With r2SCAN with spin-orbit coupling, we obtain for BaPt2AuGe (P4mm, #99) a mean spin-splitting energy ⟨ΔE⟩ at EF (r²SCAN) of 127 meV.
With r2SCAN with spin-orbit coupling, we obtain for Rh6PbAs4 (P-6m2) a mean spin-splitting energy ⟨ΔE⟩ at EF (r²SCAN) of 45 meV.
With r2SCAN with spin-orbit coupling, we obtain for Rh6BiSbAs3 (P-6m2, #187) a mean spin-splitting energy ⟨ΔE⟩ at EF (r²SCAN) of 65 meV.
With r2SCAN with spin-orbit coupling, we obtain for Pt2Bi3Te (P3m1, #156) a mean spin-splitting energy ⟨ΔE⟩ at EF (r²SCAN) of 101 meV.
With r2SCAN with spin-orbit coupling, we obtain for KAgPb3 (I4mm) a mean spin-splitting energy ⟨ΔE⟩ at EF (r²SCAN) of 236 meV.
Calculations on Nb3SnH (Ama2, #40) with r2SCAN with spin-orbit coupling yield a mean spin-splitting energy ⟨ΔE⟩ at EF (r²SCAN) of 15 meV.
With r2SCAN with spin-orbit coupling, we obtain for PdTlSb (P213) a mean spin-splitting energy ⟨ΔE⟩ at EF (r²SCAN) of 50 meV.
Calculations on NbPt2Sn2 (R3m, #160) with r2SCAN with spin-orbit coupling yield a mean spin-splitting energy ⟨ΔE⟩ at EF (r²SCAN) of 127 meV.
With r2SCAN with spin-orbit coupling, we obtain for BaLaPt4Ge4 (Pm, #6) a mean spin-splitting energy ⟨ΔE⟩ at EF (r²SCAN) of 48 meV.
With r2SCAN with spin-orbit coupling, we obtain for Au3InBi2 (P3m1, #156) a mean spin-splitting energy ⟨ΔE⟩ at EF (r²SCAN) of 169 meV.
With r2SCAN with spin-orbit coupling, we obtain for InTa2S4 (Imm2) a mean spin-splitting energy ⟨ΔE⟩ at EF (r²SCAN) of 144 meV.
With r2SCAN with spin-orbit coupling, we obtain for HfNiBi (F-43m) a mean spin-splitting energy ⟨ΔE⟩ at EF (r²SCAN) of 140 meV.
Calculations on RbPdBi (P213) with r2SCAN with spin-orbit coupling yield a mean spin-splitting energy ⟨ΔE⟩ at EF (r²SCAN) of 105 meV.
With r2SCAN with spin-orbit coupling, we obtain for TlPbBi (P-6m2, #187) a mean spin-splitting energy ⟨ΔE⟩ at EF (r²SCAN) of 180 meV.
Calculations on HfTe (P-6m2, #187) with r2SCAN with spin-orbit coupling yield a mean spin-splitting energy ⟨ΔE⟩ at EF (r²SCAN) of 113 meV.
Calculations on PbPtSe (P3_121, #152) with r2SCAN with spin-orbit coupling yield a mean spin-splitting energy ⟨ΔE⟩ at EF (r²SCAN) of 108 meV.